Task: estimate the r2SCAN+rVV10 result for the reaction SiH2Cl* → SiHCl* + H* (decomposition of an adsorbed fragment; the group's H moves to a surface Si atom that is three or more bonds from its site, and its Si atom bonds to a surface Si atom that is two bonds from its site) at the two atoms of one dimer (Si-SiH2Cl and Si-Cl) on otherwise clean Si(001)-2×1 under +3.0% in-plane strain (surface supercell of 2.51 nm²) (remark: a bare dimer is flat rather than buckled in some state; on this stretched face a flat dimer may be lower).
Answer: d_H-Si (new bond, final state) 1.49 Å and bond distance of the new Si-Si bond in the product state 2.41 Å